With DFT (r2SCAN), we obtain for the La-Fe-Co compound LaFeCo2 (space group R-3m, rhombohedral) a magnetization M of 0.00 μB per atom.